Computed values

compound & symmetry & system & functional & remark & result \\
\hline
trigonal Hf$_{2}$ZrC$_{2}$N & P3m1 & - & MGGAC & - & electronic density of states near the Fermi level (within about 0.4 eV) 0.159 states/eV per atom \\
Rh2O3 & Pbcn & (100) surface, 10.8 Å film & r2SCAN+SOC & - & valence band maximum below the vacuum level 4.7 eV \\
tetragonal MgZn$_{2}$Te$_{3}$ & I$\bar{4}$m2 & neutral vacancy on the tellurium sublattice (next to 4 Zn), 30-atom cell & DD-RSH-CAM & - & computed largest energy gap near the Fermi level 2.698 eV; computed gap between the highest occupied and lowest unoccupied levels 2.698 eV \\
Hf5Cu3 & P4/mmm & neutral Hf-on-Cu antisite (13-fold site), 32-atom cell & optPBE-vdW & - & electronic density of states near the Fermi level (within about 0.4 eV) 0.805 states/eV per atom \\
HfAt4 & P-1 & neutral At vacancy (2-fold site), 30-atom cell, Hf-rich & r2SCAN+D3(BJ)-ATM & doubtful: it includes the strain energy of another functional's geometry & formation energy 1.7 eV \\
(0 0 1) orthorhombic Ca$_{2}$PN$_{3}$ surface & Cmce & 16.8 Å film & AM05 & - & electron affinity χ 1.2 eV \\
rhombohedral ordered Hg$_{0.2}$Zn$_{0.8}$S$_{0.8}$Se$_{0.2}$ & R3m & gallium-on-mercury substitution, 1 in 4 & DFT (r2SCAN) & - & unit-cell parameter a 3.891 Å; cell length c 48.64 Å; change in cell volume per atom -0.496 % \\
monoclinic MnFeB$_{8}$ & P2/m & - & HISS & - & magnetic moment 0.1 μB/atom \\
Nb4AuAlC2 & P-6m2 & (11-20) surface, 7.8 Å film & WC & doubtful: it includes the strain energy of another functional's geometry & E$_{surf}$ 2.9 J/m2 \\
(1 0 0) tetragonal In$_{2}$AlN$_{3}$ surface & I$\bar{4}$m2 & 6.7 Å film & hybrid DFT (HSE06) & - & electron affinity χ 4.2 eV \\
tetragonal Ti$_{4}$NbAl$_{11}$ & P4mm & tantalum-on-niobium substitution, 1 in 4 & DFT (r2SCAN) & - & ΔE$_{sub}$ 0.3 eV \\
orthorhombic K$_{4}$Ag$_{2}$SbBi & Amm2 & - & N12 & - & harmonic average of the effective mass of holes over crystal directions 1.263 m0 \\
(0 1 0) monoclinic RhCu$_{5}$ surface & C2/m & 5.4 Å film & r2SCAN+SOC & - & electronic density of states near the Fermi level (within about 0.2 eV) 0.572 states/eV per atom \\
(1 1 0) tetragonal cerium disilicide surface & I4$_{1}$/amd & 7.1 Å film & r2SCAN+SOC & - & work function Φ 3.7 eV \\
L12 TiAl3 & Pm-3m & (111) surface, 6.8 Å film & DFT (r2SCAN) & - & work function Φ 4.6 eV \\
AuPS$_{2}$ & - & neutral sulfur-on-phosphorus antisite defect in a sheet, 32-atom cell & N12-SX & - & valence band maximum below the vacuum level 5.8 eV \\